First-principles data

Compound; Space group; Case; Theory; Remark; Theoretical band gap [eV]
CsRbAgCuTe2; P-6m2; 2 + 2 superlattice; hybrid DFT (HSE06); -; 1.31
Co2V2Se3S3; P-1; 2 + 2 superlattice; hybrid DFT (HSE06); doubtful; 0.35
cobalt(II) selenide; -; atomically thin sheet, two layers, parallel, Se over a hollow; PBEsol+DMFT; -; 0.00
silicon disulfide; -; atomically thin sheet; HSE12s; -; 2.29